DFT results

Q: What does PBEsol on HSE06 geometries give for the F(O)-N(O) complex in rutile GeO2 (space group P4_2/mnm) (charge +1, spin 1/2, about C2v symmetry, nucleus: Ge with 4 O at 1.81 to 1.89 Å, 1 N at 1.89 Å and 1 F at 2.07 Å, 1.89 Å from the atom with the most spin, mean of 2 alike)?
A: The quadrupole coupling eQVzz/h of ⁷³Ge is 42.9 MHz and the net spin on the atom (in its Voronoi cell) is -0.006 electrons.

Q: What does PBEsol on r2SCAN geometries give for interstitial O (0.9 Å outside the electrode's outer plane; nearest its centre are O at 0.0 Å, Hf at 2.0 Å and Ti at 2.0 Å) in a stack of TiN(111)/monoclinic HfO2(001)/TiN(111) capacitor (remark: atoms' shifts narrowly missed their lab check; one small model of the interface)?
A: The initial-state Hf 4f binding-energy shift caused by the defect (one atom 2.0 Å from the defect's centre) is -0.21 eV, the initial-state Ti 2p binding-energy shift caused by the defect (one atom 2.0 Å from the defect's centre, the lower in value of 2 sorts there) is 0.23 eV, the initial-state Ti 2p binding-energy shift caused by the defect (one atom 2.0 Å from the defect's centre, the higher in value of 2 sorts there) is 0.44 eV, the initial-state Ti 2p binding-energy shift caused by the defect (one atom 2.1 Å from the defect's centre) is 0.33 eV, the initial-state O 1s binding-energy shift caused by the defect (one atom 2.5 Å from the defect's centre) is -0.19 eV and the initial-state N 1s binding-energy shift caused by the defect (mean over 2 atoms 2.7 Å from the defect's centre) is -0.02 eV.

Q: What does LAK on r2SCAN+rVV10 geometries give for N-doped γ-InSe (space group R3m), 2% N on the Se sublattice, 3.4×10²⁰ cm⁻³ (bulk layered crystal, periodic neutral dopants, site beside 3 In (lower half of its layer, along z), undoped r2SCAN+rVV10 lattice, site symmetry 3m, no SOC) (remark: not checked against measurements; another form is close in energy, and other methods may prefer it; its carriers are neither clearly free nor bound; the valence band edge is ill-defined)?
A: The calculated mean energy of the minority-spin impurity band in the gap (above the valence band edge) is 0.17 eV, the calculated bottom of the minority-spin impurity band in the gap (above the valence band edge) is 0.11 eV, the calculated top of the minority-spin impurity band in the gap (above the valence band edge) is 0.24 eV, the filling of the minority-spin impurity band in the gap is 1 %, the share on N of the minority-spin impurity band in the gap is 37 % and the share on N's neighbors of the minority-spin impurity band in the gap is 9 %.

Q: What does hybrid DFT (HSE06) give for tetragonal (P42/nmc) Hf0.5Zr0.5O2 with Gd on 12.5% of the cation sites and F on 6.25% of the anion sites (stress-free, one quasi-random Hf14Zr14Gd4O60F4 cell) (remark: not checked against measurements; the tetragonal cell is distorted, and is tetragonal only on average)?
A: The shortest edge of the pseudocubic cell is 5.124 Å, the middle edge of the pseudocubic cell is 5.136 Å and the longest edge of the pseudocubic cell is 5.223 Å.

Task: estimate the harmonic transition-state theory on rev-vdW-DF2 result for the reaction CH3CH2I* → CH3CHI* + H* on W(110) (remark: this method missed its lab check on barriers; the path may rise further; only an estimate, as no saddle converged; a reactant or product has no intact minimum; further bonds break past the saddle).
Answer: log10 of the forward rate constant in s⁻¹ (200 °C) 10.9, log10 of the forward rate constant in s⁻¹ (300 °C) 11.0, log10 of the forward rate constant in s⁻¹ (400 °C) 11.2 and log10 of the reaction probability per collision from the gas (300 °C) 0.0

Q: What does DFT (r2SCAN) give for Zn_Al at the (112)[1-10] symmetric tilt grain boundary in θ-CuAl2 (A = 0.83 nm² per solute) (remark: not checked against measurements; the fracture surfaces are metastable)?
A: The Rice-Wang change in the work of separation per solute atom (negative if embrittling) (solute at its most stable site on either fracture surface) is -0.21 eV, the change in the work of separation per area (solute at its most stable site on either fracture surface) is -0.04 J/m² and the free-surface segregation energy from a substitutional site in bulk CuAl2 (negative if bound) (solute at its most stable site on either fracture surface) is -0.53 eV.

Task: estimate the DD-PBE0 on HSE06 geometries result for the Cu(Zn)-Li(Zn) complex in ZnO (charge 0, spin 1, about Cs symmetry, nucleus: Cu with 4 O at 1.85 to 1.92 Å, part of the defect and with the most spin) (remark: transition-metal guests' couplings missed their lab check; the orbital term is left out, and may be large).
Answer: axial ⁶³Cu hyperfine coupling b (A∥ = a + 2b) -41.8 MHz

Task: estimate the r2SCAN+rVV10 result for the tetragonal polymorph of HfO2 (P42/nmc) with 3.12% of its cation sites taken by Mg and 6.25% by Ta (fully relaxed Hf29Ta2MgO64 supercell, one special quasi-random structure) (remark: this method missed its lab check).
Answer: energy relative to the polar Pca21 phase 70.5 meV per formula unit